{"compound": "Zn3CdS2Se2", "space_group": "Fmm2", "method": "PBE+D3(BJ)", "harmonic average of the effective mass of holes over crystal directions [m₀]": 0.267}
{"compound": "beta-GaS", "system": "sheet, 4 layers", "method": "PBE+D3", "ionisation energy [eV]": 5.60, "expt.": "GaS (P63/mmc): ionisation energy = 6.5 eV"}
{"compound": "Pd", "space_group": "Fm-3m", "system": "neutral O interstitial, 27-atom cell", "method": "DFT-LDA", "remark": "doubtful", "density of states within about 0.4 eV of the Fermi energy [states/eV per atom]": 1.514}
{"compound": "ZrTa4C5", "space_group": "R-3m", "system": "substitutional hafnium on the zirconium site, 1 in 4", "method": "GGA-PBEsol", "remark": "doubtful: two programs disagree under PBEsol", "substitution energy E_sub [eV]": -0.20}
{"compound": "(11-20)-oriented SnZnSeTe surface", "space_group": "R3m", "system": "4.1 Å film", "method": "GGA-PBEsol", "average nearest-neighbor distance ⟨d_NN⟩ [Å]": 2.549, "film thickness t from the outermost nuclear positions [Å]": 2.481, "shortest nearest-neighbor distance [Å]": 2.411}
{"compound": "Ti2Ag", "space_group": "I4/mmm", "system": "neutral vacant silver site, 27-atom cell", "method": "GGA-PBE", "density of states within about 0.4 eV of the Fermi energy [states/eV per atom]": 0.817}
{"compound": "GeCu2O4", "space_group": "Fddd", "system": "substitutional indium on the germanium site, 1 in 4", "method": "PBE+D3", "density of states within about 0.4 eV of the Fermi energy [states/eV per atom]": 0.490}
{"compound": "(11-20)-oriented Li2SnN2 surface", "space_group": "P-3m1", "system": "8.1 Å film", "method": "GGA-PBEsol", "ionisation energy [eV]": 4.32}